Calculated properties

r²SCAN gives a single copper impurity atom in triclinic V6CN (space group No. 2) an enthalpy of dissolution per Cu atom of 1.90 eV, an E_sol(Cu) at the solubility limit of 1.90 eV, a misfit volume of Cu of -0.5 Å3 and a ΔH_sol(saturation) − ΔH_sol(elemental reference) of 0.00 eV.

r²SCAN gives tetragonal HfNb2O6 (space group No. 136) a formation energy from the elements of -3.07 eV per atom.

r²SCAN+rVV10 predicts that the (010) surface of InTa2Se4 (space group Pmm2) has a work function φ of 4.10 eV.

HSE predicts that triclinic KAlSiTeSe3 (space group No. 1) has a theoretical energy band gap of 2.80 eV.

r²SCAN predicts that orthorhombic ZnSnN2 (space group No. 26) has a density of 6.55 g/cc, an energy above the lowest-energy combination of other phases of -70 meV atom⁻¹ and a cohesion energy of 3.67 eV per atom.

r²SCAN+U+rVV10 gives rhombohedral MnTa2F12 (space group No. 148) (remark: the magnetic order is undecided) a magnetization M of 0.33 μB per atom.

HSE gives tetragonal ZnBeSe2 (space group No. 122) a theoretical direct gap Eg^dir of 3.58 eV.

DD-r²SCANH with spin-orbit coupling predicts that trigonal K4Li3Tl2Ga3F18 (space group No. 164) has a theoretical energy band gap of 8.56 eV.

G0W0 from r²SCAN gives rhombohedral NaLaTe2 (space group No. 166) a quasi-particle gap from single-shot GW of 2.42 eV.

r²SCAN+U gives triclinic Gd7Cu16TaO32 (space group No. 1) (remark: the magnetic order is undecided) a magnetization M of 0.16 μB per atom.

r²SCAN predicts that the (14-50) facet of rhombohedral Ti6TaRu7 (space group No. 148) has a work function φ of 4.58 eV.

r²SCAN gives Mg3NiTi4N8 (space group R-3m) a volume of 9.6 Å³ per atom.